interstitial N at the (112)[1-10] symmetric tilt grain boundary in θ-CuAl2, 1.21 solute atoms per nm²
functional: DFT-PBEsol
remark: not checked against measurements; may include another fault beside the boundary; a lower structure may exist; the solute's site lies off the boundary plane
segregation energy from the same sort of site in bulk CuAl2 (negative if bound) (most stable site): 0.04 eV